First-principles data

At the r2SCAN on r2SCAN+rVV10 geometries level, a surface C atom (bonded to 3 H; 1.0 Å below the adsorbate-free surface's top heavy atom) beside reacted atomic F (bonded to the surface, from which CH3 came loose) on am-SiO2 with a surface concentration of 4.1 Si-CH3 moieties per nm² (coverage 0.69 × 10¹⁴ cm⁻²) (remark: one small patch, and a learned potential made the glass; other products may be lower) shows a C Bader charge (ground state) of -0.20 e and a C local magnetic moment (spin part, ground state) of 0.48 μB.

According to r2SCAN on r2SCAN+rVV10 geometries, a C atom (bonded to 3 H and C) of intact adsorbed EtI on clean Ru(0001) (coverage 0.99 × 10¹⁴ cm⁻²) (remark: at best metastable, as a reacted form is lower) has a C Bader charge (ground state) of -0.04 e, a Bader charge of C with the core hole (hole charge included) of -1.13 e and a ΔN_Bader of the adsorbate (core-hole state minus ground state, overestimates charge transfer) of 0.56.